DFT results

MgO [#225], Sn$_{\mathrm{Mg}}$ center, charge +1, spin 1/2, about Oh symmetry, nucleus: Mg with 6 O at 2.09 to 2.11 Å, 5.96 Å from the atom with the most spin, mean of 12 alike by PBEsol on HSE06 geometries (remark: this charge is never the stable one) -> ²⁵Mg NQCC 0.18 MHz, Voronoi spin population of the atom 0.001 electrons
B4 ZnO, (Ag$_{\mathrm{Zn}}$ + Mg$_{\mathrm{Zn}}$) complex, charge 0, spin 1/2, about C1 symmetry, nucleus: Mg with 4 O at 1.92 to 1.96 Å, part of the defect, 3.37 Å from the atom with the most spin by DD-PBE0 on HSE06 geometries -> ²⁵Mg NQCC -2.81 MHz, Voronoi spin population of the atom -0.002 electrons
4H-SiC [#186], (Mg$_{\mathrm{Si}}$ + Ti$_{\mathrm{Si}}$) complex, 4H polytype, charge 0, spin 1, on the quasi-cubic site of Si and the quasi-cubic site of Si, about C1 symmetry, nucleus: Mg with 4 C at 2.04 to 2.14 Å, part of the defect, 2.14 Å from the atom with the most spin by HSE (remark: the ground state is unsure) -> ²⁵Mg NQCC -14.4 MHz, nuclear quadrupole coupling asymmetry η 0.08, Voronoi spin population of the atom 0.101 electrons, local s-channel spin population (PAW-sphere projection) -0.007 electrons, atomic p spin population ρ$_p$ (PAW sphere) 0.035 electrons, d-projected spin magnetization within the atom's PAW sphere 0.013 electrons
monoclinic Ga$_2$O$_3$, (Mg$_{\mathrm{Ga}}$ + Mg$_{\mathrm{Ga}}$) complex, charge +1, spin 3/2, on the Ga site with 6 O at a mean 2.00 Å and the Ga site with 6 O at a mean 2.00 Å, about C1 symmetry, nucleus: Mg with 6 O at 1.97 to 2.15 Å, part of the defect, 2.15 Å from the atom with the most spin by r2SCAN on HSE06 geometries -> ²⁵Mg NQCC -9.09 MHz, Voronoi spin population of the atom -0.009 electrons
BN [#216], (Mg$_{\mathrm{B}}$ + V$_{\mathrm{N}}$) complex, charge +1, spin 1/2, about C3v symmetry, nucleus: Mg with 3 N at 1.91 Å, part of the defect, 2.48 Å from the atom with the most spin by r2SCAN on HSE06 geometries -> ²⁵Mg NQCC 4.37 MHz, Voronoi spin population of the atom 0.161 electrons
zinc-blende GaP [F-43m], Mg on Ga's site next to Mg on Ga's site, charge -1, spin 1/2, about C2v symmetry, nucleus: Mg with 4 P at 2.45 to 2.49 Å, part of the defect, 2.49 Å from the atom with the most spin, mean of 2 alike by DD-PBE0 on HSE06 geometries (remark: probably depends on the cell's size) -> ²⁵Mg NQCC 5.31 MHz, Voronoi spin population of the atom 0.026 electrons
o-HfO$_2$ [#29], (Mg$_{\mathrm{Hf}}$ + V$_{\mathrm{O}}$) complex, charge -1, spin 1/2, on the O site with 3 Hf at a mean 2.10 Å, about C1 symmetry, nucleus: Mg with 6 O at 2.10 to 2.47 Å, part of the defect, 3.95 Å from the atom with the most spin by PBEsol on HSE06 geometries (remark: the electron may be partly the host's own) -> ²⁵Mg NQCC -7.08 MHz, Voronoi spin population of the atom 0.123 electrons
rutile TiO$_2$, (Mg$_{\mathrm{Ti}}$ + V$_{\mathrm{O}}$) complex, charge +1, spin 1/2, about C1 symmetry, nucleus: Mg with 5 O at 1.95 to 2.02 Å, part of the defect, 2.0 Å from the atom with the most spin by r2SCAN on HSE06 geometries (remark: this charge is never the stable one) -> ²⁵Mg NQCC 11.1 MHz, Voronoi spin population of the atom -0.005 electrons